tetragonal Au₉CuIn₂ (P4/mmm), point defect Ag_{Au} (site 4 of 4), substitution level 1/18 by rVV10 (remark: doubtful: it includes the strain energy of another functional's geometry) => substitutional energy -0.06 eV
monoclinic Nb₂Te (C2/m), point defect S_{Te} (site 2 of 2), substitution level 1/12 by HSE06 hybrid DFT => substitutional energy -1.00 eV
hexagonal Ca₂Cu₃Ge (P6₃/mmc), point defect Si_{Ge}, substitution level 1/6 by DFT (PBEsol) => substitutional energy 0.05 eV
trigonal HfPd₃Al₂ (P3̄m1), point defect Au_{Pd} (next to 7 Al, 1 Hf and 6 Pd), substitution level 1/18 by r²SCAN+SOC (remark: doubtful: it includes the strain energy of another functional's geometry) => substitutional energy 0.88 eV
tetragonal Cd₄HgSeTe₄ (I4̄), point defect P_{Te}, substitution level 1/12 by DFT (PBEsol) => substitutional energy 1.35 eV
monoclinic Sn₃Si₁₃ (Pm), point defect Ga_{Sn} (site 2 of 3), substitution level 1/6 by DFT (PBEsol) => substitutional energy -0.32 eV
orthorhombic MgHg₃Se₂Te₂ (Cmm2), point defect As_{Se}, substitution level 1/8 by SCAN+rVV10 (remark: doubtful: it includes the strain energy of another functional's geometry) => substitutional energy 1.29 eV
C49-TiSi₂, point defect Ag_{Si} (12-fold site), substitution level 1/20 by DFT-LDA (remark: doubtful: it includes the strain energy of another functional's geometry) => substitutional energy 1.37 eV